Calculated properties

HSE run on Ba3WO6 (Fm-3m) finished: theoretical energy gap = 4.11 eV
HSE run on langasite-type Sr3Ga3NbSi2O14 finished: theoretical energy gap = 5.35 eV
HSE06+D3 run on HfS3 (P21/m) finished: theoretical energy gap = 1.88 eV [experiment: optical gap = 2.8 eV (ZrSe3 type, optical absorption)]
an optimally tuned hybrid run on BeCN2 (I-4m2) finished: theoretical energy gap = 6.27 eV